When Sc2Au2Zn3 (C2/m) (+1.2% biaxial strain in the (100) plane) is calculated with r2SCAN, the calculated band gap is 0.00 eV.
We ran r2SCAN on orthorhombic MgCa<sub>3</sub> (#63) (under uniaxial strain of +1.5% in the [001] direction) and found that its calculated band gap is 0.00 eV.
We ran HSEsol on tetragonal Au<sub>3</sub>AgPd<sub>20</sub> (#139) (under uniaxial strain of +2.4% in the [110] direction) and found that its calculated band gap is 0.00 eV.
When triclinic HgAg<sub>2</sub>GeSe<sub>2</sub>Te<sub>2</sub> (#1) (ordered, space group P1, 67% unlike pairs) is calculated with HSE06, the calculated band gap is 0.60 eV.
We ran SG4 on AuCu (Pm-3m) (-2.4% biaxial strain in the (001) plane) and found that its calculated band gap is 0.00 eV.
We ran PBEsol on rhombohedral HgPb<sub>3</sub>Te<sub>4</sub> (#166) and found that its calculated band gap is 0.00 eV.
When tetragonal PdPtSb<sub>4</sub> (#123) is calculated with PBEsol+DMFT, the calculated band gap is 0.00 eV.
When hexagonal Ta<sub>2</sub>WSe<sub>6</sub> (#187) is calculated with HSE06, the calculated band gap is 0.00 eV.
We ran HSE06 on orthorhombic AlAg<sub>2</sub>BaSe<sub>4</sub> (#23) and found that its calculated band gap is 0.00 eV.
When rhombohedral ZnPb<sub>3</sub>Te<sub>4</sub> (#166) (lattice parameters set to Pb<sub>3</sub>CdTe<sub>4</sub> values) is calculated with HSE12, the calculated band gap is 0.56 eV.
We ran HSE06 on antiperovskite InTi<sub>3</sub>N and found that its calculated band gap is 0.00 eV.
We ran HSE06+D3(BJ) on monoclinic C<sub>5</sub>H<sub>5</sub>Br<sub>5</sub> (#14) and found that its calculated band gap is 4.93 eV.
When tetragonal GaFe<sub>7</sub> (#139) is calculated with TASK, the calculated band gap is 0.00 eV.
We ran BEEF-vdW on monoclinic W<sub>2</sub>La<sub>8</sub>Te<sub>4</sub>SeS (#12) and found that its calculated band gap is 0.00 eV.
We ran HSE06+D3(BJ) on monoclinic C<sub>6</sub>H<sub>7</sub>N<sub>3</sub>O<sub>3</sub> (#14) ((001)-plane biaxial strain: +1.6%, cell clamped out of plane) and found that its calculated band gap is 4.20 eV.
When monoclinic RbKCs<sub>2</sub>Te<sub>6</sub> (#8) is calculated with HSE06, the calculated band gap is 1.31 eV.
We ran HSE06 on tetragonal BiIn<sub>2</sub>P (#115) and found that its calculated band gap is 0.00 eV.
We ran PBEsol on orthorhombic Cu<sub>2</sub>Ni<sub>5</sub> (#71) and found that its calculated band gap is 0.00 eV.
We ran TASK on monoclinic ZnMgPb<sub>2</sub>Se<sub>4</sub> (#6) and found that its calculated band gap is 2.76 eV.
We ran HSE06+D3(BJ) on monoclinic BiSbSe<sub>4</sub> (#12) and found that its calculated band gap is 0.00 eV.
When cubic RhMoTi<sub>2</sub> (#225) (lattice parameters set to Ti<sub>2</sub>MoCo values) is calculated with HSE06, the calculated band gap is 0.00 eV.
We ran LDA on hexagonal CoPd<sub>3</sub> (#194) (biaxially strained by +0.75% in the (0001) plane) and found that its calculated band gap is 0.00 eV.
We ran HSE06 on ZrPt3 (Pm-3m) (on the lattice of LaPt3) and found that its calculated band gap is 0.00 eV.
We ran HSE06 on Cs2BaGe2Te4 (C2/m) (on the lattice of Cs2BaSn2Te4) and found that its calculated band gap is 0.98 eV.